Task: estimate the r2SCAN+U result for Na3CrCl6 (P-31c) (remark: the magnetic order is undecided).
Answer: largest atomic moment 2.76 μB, magnetisation 0.14 T and lead of parallel spins over the best other order 0.0 meV per magnetic atom

Q: What does DFT (PBE) give for Ca3IrSi (Pmc21)?
A: The formation energy is -0.36 eV/atom.

Q: What does DFT (r2SCAN) give for FeSeS (P21/c) (no spin)?
A: The volume is 14.7 Å³/atom.

Q: What does hybrid DFT (HSE06) give for TlMgCl3 (Pm-3m)?
A: The calculated band gap is 5.37 eV.